First-principles data

1. low quartz (SiO$_{2}$), gadolinium atom occupying a silicon lattice site: r²SCAN number of unpaired electrons outside 4f shells in charge state +3 0.0, number of unpaired electrons outside 4f shells in charge state +2 1, number of unpaired electrons outside 4f shells in charge state +1 0.0, number of unpaired electrons outside 4f shells in charge state 0 1, number of unpaired electrons outside 4f shells in charge state -1 0.0
2. 3C-SiC (space group F-43m, No. 216), erbium atom occupying a carbon lattice site: r²SCAN (remark: the spin is unsure) number of unpaired electrons outside 4f shells in charge state +4 1, number of unpaired electrons outside 4f shells in charge state +3 0.0, number of unpaired electrons outside 4f shells in charge state +2 1
3. ordered Hf$_{0.5}$Zr$_{0.5}$O$_{2}$ (space group Cmmm, No. 65), erbium atom occupying a hafnium lattice site: r²SCAN number of unpaired electrons outside 4f shells in charge state 0 1, number of unpaired electrons outside 4f shells in charge state -1 0.0
4. zinc-blende Ge$_{0.5}$Si$_{0.5}$, erbium atom occupying a silicon lattice site: r²SCAN number of unpaired electrons outside 4f shells in charge state +1 0.0, number of unpaired electrons outside 4f shells in charge state 0 1, number of unpaired electrons outside 4f shells in charge state -1 0.0
5. tetragonal rutile SnO$_{2}$, gadolinium atom occupying a tin lattice site: r²SCAN number of unpaired electrons outside 4f shells in charge state 0 1, number of unpaired electrons outside 4f shells in charge state -1 0.0
6. cubic Dy$_{2}$O$_{3}$, carbon atom occupying a dysprosium lattice site, at the 24d position, 6 × O at ⟨d⟩ = 2.28 Å: r²SCAN number of unpaired electrons outside 4f shells in charge state +1 0.0, number of unpaired electrons outside 4f shells in charge state -1 0.0, number of unpaired electrons outside 4f shells in charge state -2 1, number of unpaired electrons outside 4f shells in charge state -3 0.0